Computed values

Q: What does r2SCAN meta-GGA give for orthorhombic Ta₂Ni₃Ir₃ in Pmmm?
A: The formation energy per atom is -0.53 eV per atom.

Q: What does r2SCAN meta-GGA give for hexagonal YZrRh in P-62m?
A: The imaginary dielectric function ε_2 (interband only) at 3 eV is 15 and the imaginary dielectric function ε_2 (interband only) at 5 eV is 7.9.

Task: estimate the r2SCAN meta-GGA result for orthorhombic Sr₆Si₅N₂ in Pmmn.
Answer: Drude plasma energy ħΩ_p 1.87 eV, rms Fermi velocity ⟨v_F²⟩^(1/2) 5.03 ×10⁵ m/s, interconnect figure of merit ρλ 73.4 ×10⁻¹⁶ Ω m², lowest plasma frequency ω_p 0.43 eV, maximum plasma frequency 3.13 eV and ρλ product along the best axis 27.0 ×10⁻¹⁶ Ω m²

Q: What does r²SCAN+rVV10 give for hexagonal BaAl in P6₃/mmc?
A: The DOS at E_F is 0.32 per eV per atom.

Q: What does HSE06 hybrid DFT give for tetragonal Na₂BeGeS₄ in I-4?
A: The calculated bandgap energy is 4.03 eV.

Task: estimate the HSE06 hybrid DFT result for triclinic YPSe₂S₂ in P-1.
Answer: calculated min. direct gap 2.72 eV and calculated band gap including spin-orbit coupling 2.59 eV

Task: estimate the r²SCAN+rVV10 result for monoclinic Rb₃CrPu₂Te₆ in C2/m.
Answer: average Bader charge of Rb 0.77 e, average Bader charge of Cr 1.10 e, average Bader charge of Pu 1.60 e and average Bader charge of Te -1.10 e

Q: What does r2SCAN meta-GGA give for orthorhombic BaCa₂ZnS₄ in Cmcm?
A: The energy separation between the two highest valence bands is 0.00 eV.

Task: estimate the r2SCAN meta-GGA result for orthorhombic Y₃CuAl₄ in Pmmn.
Answer: principal EFG component V_zz at the Cu site -0.97 ×10²¹ V/m², EFG asymmetry parameter η at the Cu site 0.46, Cu quadrupolar coupling magnitude 5.18 MHz and highest Cu NQR frequency 2.68 MHz

Task: estimate the r²SCAN+rVV10 result for AgVP2S6 in P2/c.
Answer: m_h* (DOS) 3.6 m_e, effective valence band density of states (300 K) 1.7e+20 cm^-3 and VB1–VB2 splitting in the spin channel of the VBM 0.04 eV

Q: What does r²SCAN+U give for trigonal CdNpTiO₆ in P-31c?
A: The magnitude of the Np spin magnetic moment with spin-orbit coupling is 0.96 μ_B and the net spin moment μ_S from a spin-orbit calculation is 0.93 μB per formula unit.

Q: What does r2SCAN meta-GGA give for tetragonal La₂AlSn₈ in P4/mmm?
A: The density ρ is 6.92 g/cm^3.

Q: What does HSE06 hybrid DFT give for Sc2PuBr6 in C2/m?
A: The calculated min. direct gap is 0.63 eV.

Q: What does r²SCAN shifted to the HSE06 gap give for orthorhombic La₂GeB₂O₈ in Pbcn?
A: The direct absorption onset at α = 1 μm⁻¹ is 6.66 eV, the calculated absorption onset relative to the band gap is 0.19 eV, the direct absorption onset at α = 10 μm⁻¹ is 7.03 eV, the α_direct at λ = 589 nm is 0.00 per μm and the limiting efficiency of a 0.5-micrometre-thick solar cell based on the direct absorption spectrum is 0.0 %.

Task: estimate the r²SCAN+rVV10 result for trigonal Mg₂SnCl₆ in P-31m.
Answer: formation energy per atom -1.86 eV per atom

Q: What does r2SCAN meta-GGA give for orthorhombic ZnSbI in Cmcm?
A: The r2SCAN band gap without spin-orbit coupling is 0.81 eV.

Q: What does r2SCAN meta-GGA give for cubic Ba₂CePtO₆ in Fm-3m?
A: The B/G is 2.28, the longitudinal acoustic velocity is 5.58 km/s, the v_t is 2.94 km/s, the mean sound velocity v_m is 3.28 km/s, the Θ_D is 396 K and the minimum lattice thermal conductivity is 1.0 W/(m·K).

Task: estimate the r2SCAN meta-GGA result for orthorhombic Pd₅Si in Cmcm.
Answer: closest Pd–Si contact distance 2.45 Å and d_NN(Pd–Pd) 2.64 Å

Task: estimate the r²SCAN shifted to the HSE06 gap result for triclinic CsNiHfS₃ in P-1.
Answer: refractive index n at 30° from [100] (λ = 589 nm) 2.07, 589 nm refractive index along an indicatrix axis inclined at 28° to b 2.33 and refractive index n at 60° from [100] (λ = 589 nm) 3.10

Task: estimate the r²SCAN+U shifted to the HSE06 gap result for Zn3Mn3O8 in C2/m.
Answer: n(0) 2.29, electronic dielectric constant 5.26, index of refraction n for 589 nm light 2.48, double refraction at long wavelengths 0.097, 589 nm birefringence 0.084 and direct absorption onset at α = 1 μm⁻¹ 1.89 eV

Q: What does r2SCAN meta-GGA give for orthorhombic CaY₃Ga₂ in Pmc2₁?
A: The bulk modulus B is 50 GPa.

Task: estimate the r2SCAN meta-GGA result for CaIrGaAl3 in Pmma.
Answer: formation energy per atom -0.65 eV per atom

Q: What does r2SCAN meta-GGA give for picromerite (K₂Mg(SO₄)₂·6H₂O)?
A: The m_e* at 6° from c is 0.52 m_e, the m_e* at 6° from the (100) plane normal is 0.54 m_e and the electron effective mass m_e* along the b direction is 0.55 m_e.

Q: What does HSE06 hybrid DFT give for monoclinic AgScCr₂O₇ in C2?
A: The calculated min. direct gap is 1.55 eV.